Computed values

At the PBE+D3(BJ) level, Mg5S2Se2Te (space group I-4m2) shows a conduction-band effective mass of 0.19 m_e. According to PBE, Zn2SnGeN4 (space group Pc) (remark: doubtful: the differences between the cells may be largely numerical noise or rounding) has a conduction-band effective mass of 0.09 m_e. According to PBE, YScInN3 (space group I4mm) (ε_biax = +3% in the (110) plane) has a conduction-band effective mass of 0.16 m_e. At the r2SCAN level, InAlO3 (space group R32) shows a conduction-band effective mass of 0.29 m_e. At the rev-vdW-DF2 level, Al3B5N8 (space group Pmm2) shows a conduction-band effective mass of 0.68 m_e. At the LDA level, MgZn3O4 (space group P3m1) (+2% equibiaxial strain in (0001), other strain components zero) shows a conduction-band effective mass of 0.19 m_e. At the PBE level, YBiAlN3 (space group Imm2) (pressurized to 4 GPa) shows a conduction-band effective mass of 2.18 m_e. At the r2SCAN level, Ba2ZrSnO6 (space group C2/m) (on the lattice of Pb2ZrSnO6) shows a conduction-band effective mass of 0.40 m_e. At the PBE level, anatase-type zirconium oxide shows a conduction-band effective mass of 0.62 m_e. According to PBE, Sn3GeO8 (space group C2/m) (ε_biax = +3% in the (001) plane) has a conduction-band effective mass of 0.14 m_e. At the PBEsol level, Cs2Pt3S2Se2 (space group Fmm2) (remark: doubtful) shows a conduction-band effective mass of 0.98 m_e. At the mBJ level, Al4Se3S (space group P3m1) shows a conduction-band effective mass of 0.69 m_e. According to PW91, ScGa2AlO6 (space group R3) has a conduction-band effective mass of 0.34 m_e. According to PBE, LaYLu2O6 (space group R32) has a conduction-band effective mass of 0.53 m_e. At the r2SCAN level, 2H-tungsten(IV) selenide (+4.5% [1-100]/[0001] shear strain) (remark: doubtful) shows a conduction-band effective mass of 0.45 m_e. According to GLLB-SC, Bi2GaInS6 (space group P-6m2) has a conduction-band effective mass of 0.39 m_e.